HSE06 on r2SCAN geometries run on non-crystalline In–Ga–Zn oxide with [In]:[Ga]:[Zn] = 2:3:1, O atom (bonded to 1 In and 2 Ga at 1.88 to 2.13 Å), non-defective cell, melt-quench realization 1 (remark: such values missed their lab check; a learned potential made the glass) finished: C_Q (e²qQ/h) of ¹⁷O = 5.88 MHz
LAK on r2SCAN geometries run on amorphous InGaZnO4 of low density (5.53 g/cm³), O atom (bonded to 1 In, 1 Ga and 1 Zn; 2.73 Å from the defect) at an O vacancy holding one H (charge +1; as H on metal; the missing O was bonded to 3 In and 1 Ga; nearest metals Ga at 1.9 Å, In at 2.2 Å, In at 2.4 Å, In at 2.6 Å and Zn at 3.3 Å) (remark: such values missed their lab check; a learned potential made the glass; includes a lasting rearrangement of the glass) finished: C_Q (e²qQ/h) of ¹⁷O = 4.78 MHz
HSE06 on r2SCAN geometries run on non-crystalline In–Ga–Zn oxide with [In]:[Ga]:[Zn] = 3:1:2, O atom (bonded to 3 In and 1 Zn at 2.04 to 2.27 Å), non-defective cell, melt-quench realization 3 (remark: such values missed their lab check; a learned potential made the glass) finished: C_Q (e²qQ/h) of ¹⁷O = 2.37 MHz
LAK on r2SCAN geometries run on non-crystalline In–Ga–Zn oxide with [In]:[Ga]:[Zn] = 5:1:6, O atom (bonded to 2 In and 1 Zn at 1.94 to 2.03 Å), non-defective cell, melt-quench realization 4 (remark: such values missed their lab check; a learned potential made the glass) finished: C_Q (e²qQ/h) of ¹⁷O = 4.72 MHz
LAK on r2SCAN geometries run on amorphous In-Ga-Zn oxide (In:Ga:Zn = 1:3:2), O atom (bonded to 1 In, 1 Ga and 1 Zn; 3.40 Å from the defect) at interstitial H (charge -1; as a hydroxyl; nearest metals Zn at 2.4 Å, Zn at 2.5 Å, Ga at 2.5 Å, Zn at 2.8 Å and In at 3.1 Å) (remark: such values missed their lab check; a learned potential made the glass; metals trap two of the electrons, and in HSE06 such forms are almost never as stable as charge +1; includes a lasting rearrangement of the glass) finished: C_Q (e²qQ/h) of ¹⁷O = 5.07 MHz
r2SCAN with semicore states run on non-crystalline In–Ga–Zn oxide with [In]:[Ga]:[Zn] = 3:2:1, O atom (bonded to 3 In and 1 Zn at 1.89 to 2.44 Å), non-defective cell, melt-quench realization 2 (remark: such values missed their lab check; a learned potential made the glass) finished: C_Q (e²qQ/h) of ¹⁷O = 3.86 MHz
HSE06 on r2SCAN geometries run on amorphous indium gallium oxide with an atomic In:Ga ratio of 1:5, O atom (of a hydroxyl; neighbours Ga at 1.94 Å (which has 5 O), In at 2.18 Å (5 O); H at 0.965 Å; 0.96 Å from the defect) at interstitial H (charge -1; as a hydroxyl; nearest metals Ga at 2.4 Å, Ga at 2.7 Å, In at 2.7 Å, Ga at 2.9 Å and Ga at 3.6 Å) (remark: such values missed their lab check; a learned potential made the glass; metals trap two of the electrons, and in HSE06 such forms are almost never as stable as charge +1; includes a lasting rearrangement of the glass) finished: C_Q (e²qQ/h) of ¹⁷O = -6.83 MHz, asymmetry parameter of the nuclear quadrupole interaction = 0.89
LAK on r2SCAN geometries run on non-crystalline In–Ga–Zn oxide with [In]:[Ga]:[Zn] = 1:1:4, O atom (bonded to 1 In and 3 Zn; 2.84 Å from the defect) at interstitial H (charge +1; as a hydroxyl; nearest metals Zn at 2.5 Å, Zn at 2.5 Å, In at 2.6 Å, Zn at 2.7 Å and In at 2.7 Å) (remark: such values missed their lab check; a learned potential made the glass; includes a lasting rearrangement of the glass; the sign means little, as η is near 1) finished: C_Q (e²qQ/h) of ¹⁷O = -2.73 MHz
r²SCAN run on a-In2O3, O atom (bonded to 4 In; 2.66 Å from the defect) at an O vacancy (charge +2; the missing O was bonded to 4 In; nearest metals In at 2.3 Å, In at 2.5 Å, In at 2.5 Å, In at 2.6 Å and In at 3.1 Å) (remark: such values missed their lab check; a learned potential made the glass) finished: C_Q (e²qQ/h) of ¹⁷O = -3.16 MHz, asymmetry parameter of the nuclear quadrupole interaction = 0.22
r2SCAN with semicore states run on non-crystalline In–Ga–Zn oxide with [In]:[Ga]:[Zn] = 2:1:2, O atom (bonded to 1 In, 1 Ga and 2 Zn at 1.93 to 2.22 Å), non-defective cell, melt-quench realization 2 (remark: such values missed their lab check; a learned potential made the glass) finished: C_Q (e²qQ/h) of ¹⁷O = 3.50 MHz
HSE06 on r2SCAN geometries run on non-crystalline In–Ga–Zn oxide with [In]:[Ga]:[Zn] = 1:1:2, O atom (neighbours Ga at 1.87 Å (which has 4 O), Zn at 1.91 Å (5 O), In at 2.13 Å (4 O), Zn at 2.16 Å (3 O); 2.5 Å from the defect) at interstitial H (charge -1; as H on metal; nearest metals Zn at 1.7 Å, Zn at 1.9 Å, In at 2.2 Å, Zn at 2.7 Å and Ga at 3.5 Å) (remark: such values missed their lab check; a learned potential made the glass; usually not the lowest form at this charge) finished: C_Q (e²qQ/h) of ¹⁷O = 3.12 MHz, asymmetry parameter of the nuclear quadrupole interaction = 0.36
r2SCAN with semicore states run on amorphous gallium zinc oxide with an atomic Ga:Zn ratio of 5:1, O atom (bonded to 2 Ga and 1 Zn at 1.77 to 1.88 Å), non-defective cell, melt-quench realization 2 (remark: such values missed their lab check; a learned potential made the glass) finished: C_Q (e²qQ/h) of ¹⁷O = 5.13 MHz
r²SCAN run on non-crystalline In–Ga–Zn oxide with [In]:[Ga]:[Zn] = 5:1:3, O atom (bonded to 1 Ga and 2 Zn; 2.67 Å from the defect) at an O vacancy holding two H (charge 0; as two H on metals; the missing O was bonded to 2 In and 1 Zn; nearest metals In at 2.1 Å, In at 2.1 Å, Zn at 2.2 Å, In at 3.2 Å and Zn at 3.2 Å) (remark: such values missed their lab check; a learned potential made the glass) finished: C_Q (e²qQ/h) of ¹⁷O = 5.18 MHz, asymmetry parameter of the nuclear quadrupole interaction = 0.55
HSE06 on r2SCAN geometries run on amorphous indium zinc oxide with an atomic In:Zn ratio of 1:5, O atom (bonded to 4 Zn at 1.90 to 2.03 Å), non-defective cell, melt-quench realization 1 (remark: such values missed their lab check; a learned potential made the glass) finished: C_Q (e²qQ/h) of ¹⁷O = -1.21 MHz
r²SCAN run on amorphous indium gallium oxide with an atomic In:Ga ratio of 3:1, O atom (bonded to 4 In; 3.37 Å from the defect) at interstitial H (charge +1; as a hydroxyl; nearest metals In at 2.6 Å, In at 2.7 Å, In at 2.8 Å, In at 2.9 Å and In at 3.0 Å) (remark: such values missed their lab check; a learned potential made the glass; includes a lasting rearrangement of the glass) finished: C_Q (e²qQ/h) of ¹⁷O = -1.94 MHz, asymmetry parameter of the nuclear quadrupole interaction = 0.43
LAK on r2SCAN geometries run on non-crystalline In–Ga–Zn oxide with [In]:[Ga]:[Zn] = 1:3:6, O atom (bonded to 4 Zn; 3.71 Å from the defect) at an O vacancy holding one H (charge +1; as H on metal; the missing O was bonded to 2 Ga and 2 Zn; nearest metals Ga at 1.9 Å, Zn at 2.1 Å, Zn at 2.5 Å, Ga at 3.0 Å and Zn at 3.1 Å) (remark: such values missed their lab check; a learned potential made the glass) finished: C_Q (e²qQ/h) of ¹⁷O = 2.20 MHz